* CaO3Sn [R-3, #148]: HSE06 net spin moment 0.0 Bohr magnetons per atom
* ordered GeSe0.25S0.75 [P-1, #2]: DD-RSH-CAM with spin-orbit coupling calculated difference between the lowest direct and fundamental band gaps (E_dir − Eg) in DD-RSH-CAM 0.01 eV
* (11-23) InPSZn surface [R3m, #160]: r²SCAN (remark: may be polar) surface energy σ 0.8 J/m²
* tetragonal BiOCl [P4/nmm]: r2SCAN+rVV10 D_calc 7.76 g/cc, E_hull (compound itself excluded from the hull) -119 meV per atom, cohesion energy 3.74 eV atom⁻¹ [measured: density = 7.72 g/cm³ (bismoclite)]
* MgSc2S4 [Fd-3m]: the study of doping limits (r2SCAN, against HSE06's band edges) n-type Fermi-level pinning position below the conduction band edge -0.24 eV, p-type pinning level E_pin − E_VBM 0.41 eV, lower of the n-type and p-type doping limits -0.24 eV
* Ca4PtCu3 [Pmm2]: r²SCAN D_calc 4.84 g/cc, E_hull (compound itself excluded from the hull) 23 meV per atom, cohesion energy 3.57 eV atom⁻¹, total density of states (TDOS) at EF 0.39 per eV per atom
* (210) Co2GeIn surface [Fm-3m, #225]: r²SCAN surface energy σ 0.8 J/m²
* GeAs4S8 [F-43m]: G₀W₀@r2SCAN calculated QP gap at the G0W0 level 1.49 eV
* (11-22) Al2Nb surface [P63/mmc, #194]: r²SCAN surface energy σ 1.5 J/m²
* InSbSeZn [R3m, #160]: r2SCAN+rVV10 net spin moment 0.0 Bohr magnetons per atom
* (201) Ba3O6Se surface [C2/m, #12]: r²SCAN surface energy σ 0.7 J/m²
* (20-21) Al2Ge2Sr surface [P-3m1, #164]: r²SCAN surface energy σ 0.8 J/m²